1. Y2Cr2C3 (space group C2/m, No. 12), P substituting for C (3-fold site), sublattice concentration 1/12: PET-MAD-S 1.6 (machine-learned potential) substitution energy -0.8 eV
2. perovskite rubidium calcium hydride, Sr substituting for Ca, sublattice concentration 1/8: vdW-DF3-opt1 substitution energy 0.4 eV
3. W3Si5C8 (space group Cm, No. 8), Al substituting for Si (site 5 of 5), sublattice concentration 1/10: vdW-DF2 (remark: doubtful: it includes the strain energy of another functional's geometry) substitution energy -0.7 eV
4. CdHgZn2Se4 (space group Pmm2), Li substituting for Hg, 1 in 4: PBEsol+D3 (remark: doubtful: it includes the strain energy of another functional's geometry) substitution energy -1.1 eV
5. TaW3S6Se2 (space group Pmm2, No. 25), As substituting for Se, sublattice concentration 1/4: r2SCAN+D3(BJ) substitution energy 1.7 eV
6. Ca3Ga2Ge4 (space group C2/m, No. 12), As substituting for Ge (next to 1 Ga and 2 Ge), sublattice concentration 1/12: optPBE-vdW (remark: doubtful: it includes the strain energy of another functional's geometry) substitution energy -0.2 eV
7. Sr3Ni4Cu4 (space group I-42m, No. 121), Ca substituting for Sr, sublattice concentration 1/9: GGA-PBEsol substitution energy -0.1 eV
8. NiAl7 (space group Fm-3m, No. 225), Sn substituting for Al (next to 12 Al), sublattice concentration 1/28: r2SCAN+SOC substitution energy 1.5 eV
9. Cu3AsS2Se2 (space group Fmm2, No. 42), Sn substituting for As, sublattice concentration 1/4: PET-OMat-S (machine-learned potential) substitution energy -1.1 eV
10. MgCr3VS8 (space group R3m, No. 160), Pb substituting for Cr, sublattice concentration 1/6: r2SCAN meta-GGA substitution energy 2.3 eV
11. AgHg2GaTe4 (space group I-42m, No. 121), Sb substituting for Te, sublattice concentration 1/16: GGA-PBEsol substitution energy 0.9 eV
12. Ba2Al7Ge (space group P-4m2, No. 115), Si substituting for Al (site 3 of 5), sublattice concentration 1/28: GGA-PBEsol substitution energy -0.2 eV
13. ZrPt3Se5Te3 (space group P3m1, No. 156), I substituting for Se (site 5 of 5), sublattice concentration 1/15: TM (remark: doubtful: it includes the strain energy of another functional's geometry) substitution energy 0.3 eV
14. Ca2CoTeO6 (space group P2_1/c, No. 14), Sr substituting for Ca, sublattice concentration 1/8: optPBE-vdW (remark: doubtful: it includes the strain energy of another functional's geometry) substitution energy 0.3 eV
15. Nb3CN2 (space group R32), Sb substituting for Nb (site 1 of 2), 1 in 24: r2SCAN+SOC (remark: doubtful: it includes the strain energy of another functional's geometry) substitution energy 6.6 eV
16. Ba2BiTaO6 (space group R-3, No. 148), Ru substituting for Ta, sublattice concentration 1/4: GGA-PBEsol substitution energy 7.2 eV
17. TiPd2 (space group I4/mmm, No. 139), vanadium substituting for Pd, sublattice concentration 1/18: HSE06 hybrid DFT substitution energy 0.6 eV
18. ZrS (zirconium monosulfide) (space group P4/nmm, No. 129), Bi substituting for Zr, sublattice concentration 1/16: HSE06 hybrid DFT substitution energy 3.7 eV
19. Ti6Al2O (space group Fm-3m, No. 225), W substituting for Ti, sublattice concentration 1/24: HSE06 hybrid DFT (remark: doubtful: it includes the strain energy of another functional's geometry) substitution energy 1.3 eV
20. H2I3 (space group Fdd2, No. 43), Te substituting for I (site 1 of 2), sublattice concentration 1/18: r2SCAN+D3(BJ) (remark: doubtful: it includes the strain energy of another functional's geometry) substitution energy -0.5 eV
21. HfPt2S3Se3, As substituting for S (site 2 of 3) in a sheet, sublattice concentration 1/9: GGA-PBEsol substitution energy 0.5 eV
22. In3Se4 (space group R-3m, No. 166), Hf substituting for In (6-fold site), sublattice concentration 1/12: rev-vdW-DF2 (remark: doubtful: it includes the strain energy of another functional's geometry) substitution energy -1.2 eV
23. ZrNbAlC (space group P-3m1, No. 164), Sn substituting for Al, sublattice concentration 1/8: rev-vdW-DF2 (remark: doubtful: it includes the strain energy of another functional's geometry) substitution energy -0.2 eV
24. D024 TiPd3, Hf substituting for Ti (site 1 of 2), sublattice concentration 1/12: SevenNet-l3i5 (machine-learned potential) substitution energy -0.7 eV
25. hexagonal magnesium diboride, Ni substituting for Mg, sublattice concentration 1/8: OFR2 substitution energy 0.7 eV
26. Ce2Fe12P7 (space group P-6, No. 174), Se substituting for P (site 1 of 3), sublattice concentration 1/14: GGA-PBEsol substitution energy 1.8 eV
27. LiCu2Si (space group Fm-3m, No. 225), Fe substituting for Cu, sublattice concentration 1/16: HSE06 hybrid DFT substitution energy 0.4 eV
28. Gd2Si2O7 (gadolinium pyrosilicate) (space group C2/m, No. 12), In substituting for Si, sublattice concentration 1/6: GGA-PBEsol substitution energy 7.4 eV
29. VSn3S6Se2 (space group P2/m, No. 10), Ga substituting for Sn (site 2 of 3), sublattice concentration 1/6: r2SCAN+D3(BJ) substitution energy 0.3 eV
30. arsenopyrite-type iridium pernitride, Sb substituting for Ir, sublattice concentration 1/16: mBEEF (remark: doubtful: it includes the strain energy of another functional's geometry) substitution energy 1.4 eV
31. In7P2As2Sb3 (space group Cm), Bi substituting for As (site 2 of 2), 1 in 6: r2SCAN meta-GGA substitution energy 0.8 eV
32. Hf3Zr3Co4Si6 (space group Amm2, No. 38), Ni substituting for Co (site 2 of 2), sublattice concentration 1/12: r2SCAN meta-GGA substitution energy -0.3 eV